Calculated properties

r2SCAN+rVV10//rev-vdW-DF2 run on Si2H6* on Ru(10-15) at an acac precoverage of 1.8 nm⁻², 1.69 nm² cell, acac: acetylacetonate (remark: the same calculation in rev-vdW-DF2 missed its lab check on clean surfaces; an adsorbed state may be short-lived; only a state on top of the layer, and a chemisorbed one may have been missed; it may split as it lands) finished: adsorption energy (negative if bound) = -0.36 eV
RPBE-D3//r2SCAN+rVV10 run on acetic acid adsorbed on Si(100)-(2×1), with one Br on each dimer atom, molecular adsorbate, areal density 0.85 nm⁻² (remark: not checked against measurements) finished: adsorption energy (negative if bound) = -0.26 eV
r2SCAN+rVV10 run on OH adsorbed on GaN(10-10), with one F on each top Ga and one H on each top N, coverage 1.01 per nm², intact (remark: not checked against measurements; a bond of the surface opens) finished: adsorption energy (negative if bound) = -0.80 eV
optB88-vdW//rev-vdW-DF2 run on adsorbed SiH3CH3 on Si-terminated Mo3Si(110) carrying 8.9 pre-adsorbed Cl per nm², in-plane cell area 1.35 nm² (remark: the same calculation in rev-vdW-DF2 missed its lab check on clean surfaces) finished: adsorption energy (negative if bound) = -0.26 eV
r2SCAN+rVV10 run on GaEt3 adsorbed on fluorinated β-Ga2O3(010), with 2.9 terminal F and 8.7 bridging F per nm², coverage 0.73 per nm², intact (remark: not checked against measurements; the surface is metastable, as it has a lower form; at best metastable, as a reacted form is lower in r2SCAN+rVV10) finished: adsorption energy (negative if bound) = -1.39 eV
optB88-vdW//rev-vdW-DF2 run on NO on Cp-precovered Ir(111) (1.9 Cp/nm²), in-plane cell area 1.61 nm² (remark: the same calculation in rev-vdW-DF2 missed its lab check on clean surfaces; the layer has a lower arrangement that the search missed) finished: adsorption energy (negative if bound) = -2.22 eV
optB88-vdW//rev-vdW-DF2 run on SiCl2F2* on Si-terminated HfSi(210) (cell axes b < c < a) (remark: the same calculation in rev-vdW-DF2 missed its lab check) finished: adsorption energy (negative if bound) = -0.63 eV, formation energy (against HF(g), SiH4(g), HCl(g) and H2(g)) = -4.92 eV
rev-vdW-DF2 run on Si2Cl6 adsorbed on Si-terminated IrSi(011) (b < a < c) precovered with 5.1 F nm⁻², in-plane cell area 1.57 nm² (remark: this method missed its lab check on clean surfaces) finished: adsorption energy (negative if bound) = -0.54 eV, change in adsorption energy from the clean surface (positive if weaker) = 0.02 eV